Calculated properties

## a Si vacancy near the interface of SiO2 on 4H-SiC(1-100), 3.8 Å into the 4H-SiC from interface 2, at a site bonded to 4 C
r²SCAN results
remark: one site in one model; a metastable level in HSE06; the defect moves or rebonds away from this site; the same calculation in HSE06 missed its lab check
trap energy E_T − E_V for the 0/-1 transition, with E_V of 4H-SiC: 1.52 eV

## Si vacancy near the Al2O3/4H-SiC(0001) interface, 3.3 Å into the 4H-SiC from interface 1, the Si face, (0001), of 4H-SiC against Al2O3, at a site bonded to 4 C
HISS results
remark: one site in one model; the same calculation in HSE06 missed its lab check
trap energy E_T − E_V for the -1/-2 transition, with E_V of 4H-SiC: 2.72 eV
trap energy E_T − E_V for the -2/-3 transition, with E_V of 4H-SiC: 3.13 eV